DFT results

Cu (111), bare, reaction [C4H10O3P]* + Ru(dmbd)(CO)3 → [C4H10O3P]Ru(dmbd)(CO)2* + CO (Ru(dmbd)(CO)3 = tricarbonyl(2,3-dimethylbutadiene)ruthenium) at a full inhibitor layer of butylphosphonic acid (bound by BuPO3H2 → PC4H10O3* + ½ H2; 5.4 per nm²), less one molecule per cell,, cell footprint 1.48 nm², gas pressure set to 10 Pa / transition-state theory on rev-vdW-DF2//r2SCAN+rVV10 (remark: not checked against measurements; from a constrained structure, not a true saddle; the final products' energy is unknown; the reference layer relaxed to a lower form; with estimated vibrations) / log10 of the net rate per site in s⁻¹, ignoring competing reactions (150 °C) -43.2 / log10 of the net rate per site in s⁻¹, ignoring competing reactions (250 °C) -35.6 / log10 of the net rate per site in s⁻¹, ignoring competing reactions (350 °C) -30.4